{"formula": "amorphous oxide with a metal composition of In:Ga:Zn = 10:1:1", "case": "O atom (bonded to 4 In; 2.81 Å from the defect) at an O vacancy holding one H (charge -1; as H on metal; the missing O was bonded to 3 In; nearest metals In at 2.1 Å, In at 2.2 Å, In at 2.4 Å, Ga at 2.9 Å and In at 3.5 Å)", "xc": "HSE06 on r²SCAN geometries", "remark": "such values missed their lab check; a learned potential made the glass; it may ionize in a larger cell; metals trap two of the electrons, and in HSE06 such forms are almost never as stable as charge +1; includes a lasting rearrangement of the glass", "C_Q(¹⁷O) [MHz]": -2.21}
{"formula": "low-density a-InGaZnO4 (ρ = 5.53 g/cm³)", "case": "O atom (bonded to 1 In, 1 Ga and 2 Zn; 2.50 Å from the defect) at interstitial H (charge -1; as H on metal; nearest metals Ga at 1.6 Å, In at 2.5 Å, In at 2.5 Å, Zn at 2.6 Å and Ga at 2.6 Å)", "xc": "r²SCAN", "remark": "such values missed their lab check; a learned potential made the glass; usually not the lowest form at this charge", "C_Q(¹⁷O) [MHz]": 2.22, "electric-field-gradient (EFG) asymmetry η": 0.75}
{"formula": "amorphous gallium-zinc oxide (5:1 Ga:Zn)", "case": "O atom (bonded to 3 Ga and 1 Zn; 2.92 Å from the defect) at an O vacancy holding one H (charge +1; as H on metal; the missing O was bonded to 3 Ga; nearest metals Ga at 1.8 Å, Ga at 2.2 Å, Ga at 2.4 Å, Ga at 3.3 Å and Ga at 3.5 Å)", "xc": "r²SCAN", "remark": "such values missed their lab check; a learned potential made the glass", "C_Q(¹⁷O) [MHz]": 2.59, "electric-field-gradient (EFG) asymmetry η": 0.80}
{"formula": "amorphous oxide with a metal composition of In:Ga:Zn = 1:3:2", "case": "O atom (bonded to 2 Ga and 1 Zn; 2.28 Å from the defect) at interstitial H (charge -1; as a hydroxyl; nearest metals Zn at 2.6 Å, In at 2.6 Å, In at 2.7 Å, Ga at 3.0 Å and Ga at 3.1 Å)", "xc": "r²SCAN", "remark": "such values missed their lab check; a learned potential made the glass; metals trap two of the electrons, and in HSE06 such forms are almost never as stable as charge +1", "C_Q(¹⁷O) [MHz]": 3.92, "electric-field-gradient (EFG) asymmetry η": 0.51}
{"formula": "amorphous indium-gallium oxide (1:5 In:Ga)", "case": "O atom (bonded to 3 Ga; 3.85 Å from the defect) (the lower in coupling of 2 such) at interstitial H (charge +1; as a hydroxyl; nearest metals Ga at 2.4 Å, Ga at 2.6 Å, In at 2.7 Å, Ga at 2.9 Å and Ga at 3.6 Å)", "xc": "r²SCAN", "remark": "such values missed their lab check; a learned potential made the glass", "C_Q(¹⁷O) [MHz]": 4.67, "electric-field-gradient (EFG) asymmetry η": 0.12}
{"formula": "amorphous indium-zinc oxide (1:1 In:Zn)", "case": "O atom (bonded to 3 In and 1 Zn; 3.54 Å from the defect) at interstitial H (charge +1; as a hydroxyl; nearest metals Zn at 2.4 Å, Zn at 2.6 Å, In at 2.6 Å, In at 2.8 Å and In at 3.0 Å)", "xc": "HSE06 on r²SCAN geometries", "remark": "such values missed their lab check; a learned potential made the glass", "C_Q(¹⁷O) [MHz]": -1.89}
{"formula": "amorphous oxide with a metal composition of In:Ga:Zn = 2:2:1", "case": "O atom (bonded to 2 In, 1 Ga and 1 Zn at 1.95 to 2.15 Å), defect-free, quenched sample 6", "xc": "HSE06 on r²SCAN geometries", "remark": "such values missed their lab check; a learned potential made the glass", "C_Q(¹⁷O) [MHz]": -2.08}
{"formula": "amorphous oxide with a metal composition of In:Ga:Zn = 4:2:3", "case": "O atom (bonded to 1 In, 1 Ga and 1 Zn at 1.89 to 2.10 Å), defect-free, quenched sample 5", "xc": "HSE06 on r²SCAN geometries", "remark": "such values missed their lab check; a learned potential made the glass", "C_Q(¹⁷O) [MHz]": 5.20}